crystal & system & method & remark & nuclear quadrupole interaction constant C_Q(¹¹⁵In) [MHz] \\
\hline
a-InGaZnO4 obtained at a quenching rate of 270 K ps⁻¹ & In atom (bonded to 5 O; 3.96 Å from the defect) at an O vacancy (charge +2; the missing O was bonded to 2 In and 1 Zn; nearest metals Zn at 2.0 Å, In at 2.5 Å, In at 2.6 Å, Zn at 2.8 Å and Zn at 3.0 Å) & LAK on r2SCAN geometries & such values missed their lab check, which had only other elements; a learned potential made the glass; includes a lasting rearrangement of the glass & -285 \\